First-principles data

| formula | system | theory | remark | result |
|---|---|---|---|---|
| O_i at the SiO₂/GaN interface for both polarities of GaN | 0.2 Å into the GaN from interface 1, the Ga face, (0001), of GaN against SiO2, bonded to 2 Ga + 1 N at charge +2, bonded to 3 Ga at charge -2 | DFT-r2SCAN | one site in one model; one charge is only metastable; the same calculation in HSE06 missed its lab check | energy of the +1/0 transition level relative to the valence-band edge of GaN -0.19 eV |
| N vacancy near the interface of Si₃N₄ deposited on the polar faces of GaN | 1.4 Å into the GaN from interface 1, the Ga face, (0001), of GaN against Si3N4 | TASK | one site in one model; a metastable level in HSE06; the same calculation in HSE06 missed its lab check | energy of the +3/+2 transition level relative to the valence-band edge of GaN 0.04 eV; energy of the +1/0 transition level relative to the valence-band edge of GaN 2.60 eV |
| Ga-site vacancy close to the Al₂SiO₅/GaN(0001) interface | 0.8 Å into the GaN from interface 1, the Ga face, (0001), of GaN against Al2SiO5, at a site bonded to 3 N + 1 O | TASK | one site in one model; a metastable level in HSE06; the defect moves or rebonds away from this site; includes a wider rearrangement of the stack; not converged with the cell's size; the same calculation in HSE06 missed its lab check | energy of the +3/+2 transition level relative to the valence-band edge of GaN 0.93 eV; energy of the +2/+1 transition level relative to the valence-band edge of GaN 1.10 eV |
| F on N's site with added H near the interface of Al2O3 on GaN(0001) | 6.2 Å into the GaN from interface 1, the Ga face, (0001), of GaN against Al2O3 | DFT-HSE06 | one site in one model; this method missed its lab check | energy of the +3/+1 transition level relative to the valence-band edge of GaN 1.34 eV |